* HfRb<sub>4</sub>Se<sub>4</sub> in I-42m, tetragonal, (001) biaxial strain, ε = +1.5%: PBEsol strain energy E<sub>s</sub> 1.174 meV per atom, mean in-plane normal stress in the tension-positive convention 0.365 GPa
* Ni<sub>3</sub>Pt<sub>2</sub>CoSi<sub>6</sub> in P4mm, tetragonal, -1% [110] uniaxial strain: MACE-MPA-0 (machine-learned potential) strain energy E<sub>s</sub> 0.918 meV per atom, uniaxial tensile stress (negative in compression) -2.325 GPa
* Zn<sub>2</sub>Ge<sub>2</sub>PAs<sub>3</sub> in P1, triclinic, +2% [100] uniaxial strain: r2SCAN strain energy E<sub>s</sub> 3.033 meV per atom, uniaxial tensile stress (negative in compression) 2.239 GPa
* In2Au4BiSb in Amm2, +1.6% uniaxial strain along [010]: r2SCAN (remark: doubtful) strain energy E<sub>s</sub> 0.482 meV per atom
* ZnCd<sub>3</sub>S<sub>3</sub>Te in P3m1, trigonal, -2% [11-20] uniaxial strain: Stillinger-Weber (force field) strain energy E<sub>s</sub> 3.188 meV per atom, uniaxial tensile stress (negative in compression) -2.053 GPa
* In2GaAlSb2As2 in Cm, +0.8% uniaxial strain along [001]: r2SCAN strain energy E<sub>s</sub> 0.445 meV per atom, uniaxial tensile stress (negative in compression) 0.640 GPa
* NiFe<sub>2</sub>B in I-4, tetragonal, -0.5% [001] uniaxial strain: PET-OMat-S (machine-learned potential) strain energy E<sub>s</sub> 0.212 meV per atom, uniaxial tensile stress (negative in compression) -1.437 GPa
* MnRu2Ga in R-3m, -0.75% biaxial strain in the (10-10) plane: PET-OMat-S (machine-learned potential) strain energy E<sub>s</sub> 2.000 meV per atom, mean in-plane normal stress in the tension-positive convention -3.200 GPa
* Bi<sub>3</sub>ScSb<sub>2</sub>Te<sub>9</sub> in P3m1, trigonal, +0.5% [11-20] uniaxial strain: SevenNet-l3i5+D3(BJ) (machine-learned potential) strain energy E<sub>s</sub> 0.086 meV per atom, uniaxial tensile stress (negative in compression) 0.168 GPa
* MnMg<sub>6</sub>As<sub>2</sub> in P-62m, hexagonal, +0.75% [0001] uniaxial strain: PBEsol strain energy E<sub>s</sub> 0.225 meV per atom, uniaxial tensile stress (negative in compression) 0.376 GPa
* Al<sub>6</sub>Fe<sub>6</sub>Cu<sub>3</sub>Mn in C2, monoclinic, (010) biaxial strain, ε = +1%: PET-OMat-S (machine-learned potential) strain energy E<sub>s</sub> 2.266 meV per atom, mean in-plane normal stress in the tension-positive convention 2.911 GPa
* cubic SnK<sub>2</sub>Cl<sub>6</sub> in Fm-3m, cubic, (001) biaxial strain, ε = -2%: LDA strain energy E<sub>s</sub> 2.263 meV per atom, mean in-plane normal stress in the tension-positive convention -0.775 GPa